DFT results

| Formula | Space group | Case | Functional | Static dielectric constant |
|---|---|---|---|---|
| SnSiO4 | I41md | on the lattice of GeSiO4 | PBEsol | 12.3 |